Simulation summary

When Li₂Ba₂BiSb (Imma) is calculated with DFT-HSE06, the cell parameter a is 7.051 Å, the unit-cell parameter b is 7.050 Å, the c-axis length is 15.30 Å, the theoretical density is 5.409 g/cm3, the nearest-neighbor distance averaged over all atoms is 3.117 Å and the minimum distance from Bi to its nearest neighbors is 2.992 Å.
When Hf₂SnS₅Te (P3m1) (+3% biaxial strain parallel to (0001)) is calculated with r2SCAN+D3(BJ), the lattice strain Δd/d_0 of the (0001) planes is -1.642 %.
When NaNCO (Cmcm) (at 8 gigapascals) is calculated with TASK, the electron band mass is 1.41 m_0.
We ran DFT-HSE06 on PbHg₄S₃Se₂ (Imm2) and found that its theoretical density is 7.203 g/cm3, its nearest-neighbor distance averaged over all atoms is 2.625 Å, its cell parameter a is 4.311 Å, its unit-cell parameter b is 4.351 Å, its c-axis length is 31.06 Å and its Hg-site bond length averaged over the 4 nearest neighbours is 2.615 Å.
We ran DFT-HSE06 on K₃Ag₂AuAs₂ (P2₁/m) and found that its theoretical E_g is 1.68 eV.
When PuMg₂ (Fd3̄m) is calculated with DFT (LDA), the cell volume per atom is 23.3 Å3/atom.
When ZrSn₅N₈ (R3̄m) is calculated with AK13 (remark: doubtful), the harmonic mean of the directional hole effective masses is 1.497 m_0.
When Al2InAs3 (Cmc21) (-1.5% uniaxial strain along [001]) is calculated with DFT-HSE06, the longest In–neighbour distance in the first coordination sphere is 2.637 Å and the average lateral strain is 0.308 %.